DFT results

When the band of the bend of OH bonded to Si (mixed with the Si-O stretch of OH bonded to Si; one mode per cell) at the reacting site after the step O-H* + O-SiCl3* → (O)2SiCl2* + HCl (earlier: SiCl4 binds at O-H and loses Cl as HCl) on a-SiO2 terminated by OH at an areal density of 4.1 nm⁻² (in-plane cell area of 1.5 nm²) is calculated with PBEsol (remark: not checked against measurements; one small patch, and a learned potential made the glass; the product may have lower forms; rough, from few k-points), the IR band intensity per simulation cell (sum over both field directions parallel to the surface) is 350 km/mol.
We ran LAK ΔSCF on r²SCAN geometries on an O atom (of a hydroxyl; neighbours In at 2.19 Å (which has 6 O), In at 2.19 Å (6 O), In at 2.42 Å (3 O); H at 0.983 Å; 0.98 Å from the defect) at interstitial H (charge -1; as a hydroxyl; nearest metals In at 2.6 Å, In at 2.7 Å, Ga at 2.8 Å, In at 2.8 Å and In at 3.0 Å) in melt-quenched amorphous InGaZnO4 (quench rate 270 K/ps) (remark: a learned potential made the glass; metals trap two of the electrons, and in HSE06 such forms are almost never as stable as charge +1; includes a lasting rearrangement of the glass; without the cell's charged background, about 0.2 eV higher per unit of positive charge) and found that its ΔBE(O 1s) relative to the O mean in the defect-free film is 1.94 eV.